Calculations on the AuSn$_{2}$(01$\bar{1}$1) surface (space group P$\bar{3}$m1) with r²SCAN+rVV10 yield a specific surface energy of 0.69 J m-2.